DFT results

At the EAM (force field) level, PtAg3Cu4 in Pmm2 shows a bulk modulus B of 122 GPa.
At the DFT (LDA) level, Pt5PbGe in #123 shows a bulk modulus B of 213 GPa.
According to DFT-PBEsol, GaAl4PAs4 in #44 has a bulk modulus B of 75 GPa.
At the WC level, CrCd3 in #221 (remark: not the ground state) shows a bulk modulus B of 75 GPa.
According to SevenNet-l3i5 (machine-learned potential), Sb6TeO12 in R-3 has a bulk modulus B of 15 GPa.
At the MACE-MPA-0 (machine-learned potential) level, Sn4GePb3 in #156 shows a bulk modulus B of 33 GPa.
At the DFT-PBEsol level, KBaBi in #216 shows a bulk modulus B of 19 GPa.
According to DFT-HSE06, Mo2CrTaN4 in P-3m1 (on the lattice of Mo2CrRuN4) has a bulk modulus B of 393 GPa.